DFT results

* three-step thermal ALD of ruthenium on the Ru(0001) surface with a Ru(C6H6)(1,3-CHD)–O3–H2 pulse sequence, doses: 10 Pa for 2 s then 100 Pa for 10 s then 100 Pa for 10 s, with 5 s purges, chd: 1,3-cyclohexadiene: a mean-field microkinetic model on RPBE//rev-vdW-DF2 (worse than guessing on published processes) (remark: this model missed its lab check; depends on steps whose barriers are unknown; the model has no sink for the precursor's carbon, so any that stays limits growth; etching; that may be false, as this functional puts deposition too far uphill; etching may be this functional's error) net Ru atom uptake per ALD cycle at 400 °C -1.1 atoms/nm²